Computed values

BiSbSe3, 2D sheet, two monolayers in the same orientation, selenium above antimony by rev-vdW-DF2 (remark: doubtful) -> E_vac − E_CBM 5.19 eV
CdF2, 2D sheet, bilayer, parallel stacking, F above subsurface F by DFT-LDA -> E_vac − E_CBM 5.98 eV
BiSbSe2Te, 2D sheet, two monolayers in the same orientation, selenium above antimony by DFT-LDA -> E_vac − E_CBM 4.90 eV
Tl2O, 2D sheet, double layer, interlayer rotation 180°, Tl–Tl eclipsed across the interface by GGA-PBEsol -> E_vac − E_CBM 4.29 eV